* otherwise clean Si0.5Ge0.5(001)-2×1 with its in-plane lattice constant fixed to that of Si (strain −2.0%), reaction BH* → B* + H* (decomposition of an adsorbed fragment; the group's H moves to a surface Si atom that is two bonds from its site) bridging the two atoms of one dimer (Si and Si), lateral cell area of 2.36 nm²: r2SCAN+rVV10 (remark: one random arrangement of the alloy) d(H–Si) at the TS (bond formed) 1.63 Å, R(B-H) in the transition-state geometry, bond broken 1.97 Å, lower limit of the transition-state imaginary frequency 869 cm⁻¹
* amorphous SiO2 film surface with an areal OH density of 4.1/nm², reaction O-H* + Si2Cl6 → O-SiCl3* + SiHCl3, slab cell with a surface area of 1.45 nm²: r2SCAN+rVV10 (remark: one patch of a glass that a learned potential made; the slab has a lower form) dTS(H–Si) of the bond formed in the reaction 2.08 Å, dTS(Si–O) of the bond formed in the reaction 1.75 Å, O–H separation at the saddle point for the bond that breaks 1.05 Å, Si-Si distance at the transition state, for a bond that the reaction breaks 2.88 Å, lower limit of the transition-state imaginary frequency 458 cm⁻¹
* otherwise clean Si(001)-2×1, with one P atom just under the site, reaction SiH2* → SiH* + H* (decomposition of an adsorbed fragment; the group's H moves to a surface Si atom that is bonded to its site) bridging neighbouring atoms of two dimers in one row (Si and Si), 2.36 nm² cell: r2SCAN+rVV10 d(H–Si) at the TS (bond formed) 2.28 Å, R(Si-H) in the transition-state geometry, bond broken 1.55 Å, lower limit of the transition-state imaginary frequency 203 cm⁻¹
* dimerized silicon (100)-(2×1) with one Si–H bond per dimer atom, reaction Si-H* + Si2H6 → Si-SiH3* + SiH4 (ligand exchange on a hydrogen-ended surface), lateral cell size 1.18 nm²: r2SCAN+rVV10 TS bond length of the new H-Si bond 1.84 Å, Si-Si distance at the transition state (a bond that the reaction forms) 2.46 Å, saddle-point distance R(Si···H) of the bond broken in the reaction 1.86 Å, Si-Si distance at the transition state (a bond that the reaction breaks) 2.48 Å, lower limit of the transition-state imaginary vibrational frequency 726 cm⁻¹